Formula, Symmetry, System, Method, Remark, Result
HfTi3Si4, Pm, -1.5% biaxial strain in the (001) plane, DFT-LDA, -, electronic DOS in a window of about ±0.2 eV centered on the Fermi energy 0.287 states/eV per atom; ΔE vs. the undeformed cell 6.333 meV/atom; mean in-plane normal stress in the tension-positive convention -4.641 GPa
IrRhCo2 intermetallic, "R-3m, no. 166", "[0001], [1-100] shear strain component = +1.5%", vdW-DF2, -, electronic DOS in a window of about ±0.2 eV centered on the Fermi energy 1.579 states/eV per atom; mean carrier speed at the Fermi energy 3.104 10⁵ m/s; degree of spin polarisation around EF -32.78 %; largest atomic spin magnetic moment 1.878 μB; ΔE vs. the undeformed cell 0.644 meV/atom; shear stress 1.009 GPa
tantalum carbide, "P6_3mc, no. 186", -, DFT (PBE), doubtful, electronic DOS in a window of about ±0.2 eV centered on the Fermi energy 0.365 states/eV per atom
titanium molybdenum vanadium silicide Ti2MoVSi4, "Pmmm, no. 47", -, r2SCAN meta-GGA, -, electronic DOS in a window of about ±0.2 eV centered on the Fermi energy 0.550 states/eV per atom
ruthenium silicide RuSi2, "Fm-3m, no. 225", in the CoSi2 lattice, r2SCAN meta-GGA, -, electronic DOS in a window of about ±0.2 eV centered on the Fermi energy 0.557 states/eV per atom; mean carrier speed at the Fermi energy 6.819 10⁵ m/s
Ru2IrNi intermetallic, "P-6m2, no. 187", -, DFT-LDA, -, electronic DOS in a window of about ±0.2 eV centered on the Fermi energy 0.999 states/eV per atom
Ag5CuIn2, Pmm2, +3.6% shear strain between [100] and [001], DFT-LDA, -, electronic DOS in a window of about ±0.2 eV centered on the Fermi energy 0.333 states/eV per atom
ZrAgZnC2, I-4m2, -1.6% biaxial strain in the (001) plane, DFT (PBEsol), -, electronic DOS in a window of about ±0.2 eV centered on the Fermi energy 0.419 states/eV per atom; ΔE vs. the undeformed cell 6.179 meV/atom; mean in-plane normal stress in the tension-positive convention -3.393 GPa
ordered W0.5Mo0.5N, "Pmma, no. 51", +3% uniaxial deformation along [010], r²SCAN+rVV10, -, electronic DOS in a window of about ±0.2 eV centered on the Fermi energy 0.396 states/eV per atom
MgAl2CGe, P3m1, -, r2SCAN meta-GGA, -, electronic DOS in a window of about ±0.2 eV centered on the Fermi energy 0.166 states/eV per atom
orthorhombic chromium monoboride, -, (001) in-plane biaxial strain of +1.6%, r2SCAN meta-GGA, -, electronic DOS in a window of about ±0.2 eV centered on the Fermi energy 0.643 states/eV per atom; mean carrier speed at the Fermi energy 3.454 10⁵ m/s; ΔE vs. the undeformed cell 8.768 meV/atom; mean in-plane normal stress in the tension-positive convention 10.37 GPa
B2NSb, "P-3m1, no. 164", -, DFT-LDA, -, electronic DOS in a window of about ±0.2 eV centered on the Fermi energy 0.218 states/eV per atom